Simulation summary

Task: estimate the rVV10 result for a sheet of Hf3S2Se3Te in Cm (1 layer).
Answer: formation energy -1.23 eV per atom

Q: What does r2SCAN+SOC give for monoclinic Zr2Hf5N2 in C2/m (remark: doubtful: it includes the strain energy of another functional's geometry)?
A: The formation energy is -0.84 eV per atom.

Q: What does PET-OMAD-S (machine-learned potential) give for Ti3Bi in I4/mcm?
A: The formation energy is -0.16 eV per atom.

Q: What does PET-OMat-S (machine-learned potential) give for tetragonal Ni4Pt2Co2Si3Ge in I4mm?
A: The formation energy is -0.45 eV per atom.

Task: estimate the PBEsol result for orthorhombic Ga5Zr3 in Cmcm.
Answer: formation energy -0.67 eV per atom

Q: What does r2SCAN give for Mn12Ge2SnSi in Fm-3?
A: The formation energy is -0.03 eV per atom.

Q: What does r2SCAN give for Cd2Ge2PSb3 in C2?
A: The formation energy is -0.03 eV per atom.

Q: What does r2SCAN give for monoclinic GaAl2Fe6B6 in C2/m?
A: The formation energy is -0.26 eV per atom.

Q: What does r2SCAN give for trigonal HgCdMg2Te4 in P3m1?
A: The formation energy is -0.71 eV per atom.

Q: What does r2SCAN give for MnPd10 in C2/m?
A: The formation energy is -0.16 eV per atom.

Task: estimate the HSE06 result for La2Pd6SnGe in C2/m.
Answer: formation energy -0.88 eV per atom

Task: estimate the r2SCAN+rVV10 result for hexagonal Co6HfSi6 in P6/mmm.
Answer: formation energy -0.48 eV per atom

Task: estimate the MS-B86bl result for tetragonal PtCo2Fe in P4/mmm (remark: doubtful: it includes the strain energy of another functional's geometry).
Answer: formation energy -0.18 eV per atom

Q: What does SevenNet-l3i5 (machine-learned potential) give for hexagonal Sn2GaY6 in P-62m?
A: The formation energy is -0.60 eV per atom.

Q: What does SevenNet-0 (machine-learned potential) give for rhombohedral InSc2Se in R-3m (remark: doubtful: it relaxed to a cell whose proportions differ from the given one's by over 8%)?
A: The formation energy is -1.05 eV per atom.

Q: What does HSE06 give for Ir3CuZn4 in I4/mmm?
A: The formation energy is -0.24 eV per atom.

Task: estimate the HSE06 result for tetragonal ZrAg2CuLiSe4 in P-42m.
Answer: formation energy -0.87 eV per atom

Q: What does r2SCAN give for orthorhombic AgAuCa4N2 in Amm2?
A: The formation energy is -0.82 eV per atom.

Task: estimate the r2SCAN+D3(BJ) result for rhombohedral Bi2BaO4 in R-3m.
Answer: formation energy -1.77 eV per atom

Task: estimate the r2SCAN result for trigonal AlMgSrSi3 in P3m1.
Answer: formation energy -0.13 eV per atom

Q: What does PET-OMAD-S (machine-learned potential) give for Ag4HgGe2S7 in Cc?
A: The formation energy is -0.24 eV per atom.

Task: estimate the WC result for orthorhombic Sr3AsBi in Pmmn (remark: doubtful: it includes the strain energy of another functional's geometry).
Answer: formation energy -1.04 eV per atom

Q: What does optB88-vdW give for Ba4PdAu in C2/c (remark: doubtful: it includes the strain energy of another functional's geometry)?
A: The formation energy is -0.44 eV per atom.

Q: What does r2SCAN+rVV10 give for β-CrRbCl3 (remark: not the ground state)?
A: The formation energy is -1.83 eV per atom.

Task: estimate the HSE06 result for Pt8AgPd3Ge4 in Cm.
Answer: formation energy -0.45 eV per atom

Task: estimate the MACE-MPA-0 (machine-learned potential) result for monoclinic CuPbSrO3 in C2/c.
Answer: formation energy -1.59 eV per atom

Task: estimate the PBEsol result for monoclinic Ti2FeSi2 in C2/m.
Answer: formation energy -0.80 eV per atom

Task: estimate the HSE06 result for rhombohedral AlCuRu4Mo2 in R-3m (remark: doubtful: it includes the strain energy of another functional's geometry).
Answer: formation energy -0.26 eV per atom

Q: What does PBEsol give for orthorhombic Sn2AuSr in Cmcm?
A: The formation energy is -0.61 eV per atom.

Task: estimate the AM05 result for Zn2SiGeP3Sb in P1 (remark: doubtful: it includes the strain energy of another functional's geometry).
Answer: formation energy -0.14 eV per atom

Task: estimate the PBEsol result for monoclinic In8As2PSb5 in Cm.
Answer: formation energy -0.09 eV per atom

Task: estimate the SevenNet-0 (machine-learned potential) result for trigonal Pd2LaSrAs2 in P-3m1.
Answer: formation energy -1.13 eV per atom